With LDA on r²SCAN+rVV10 geometries, we obtain for an unsupported (110) nanosheet comprising 6 cationic layers of t-Hf$_{0.5}$Zr$_{0.5}$O$_{2}$ (P42/nmc) (indexed on a 3.6 × 3.6 × 5.2 Å cell, Hf and Zr in alternate planes, with 1 HCl taken up on each face per 26 Å² cell) (remark: not checked against measurements; the bare film is only metastable; it may have no barrier to the lower form; only metastable) a binding energy per adsorbed HCl relative to the pristine film (negative for favorable binding) of -2.306 eV.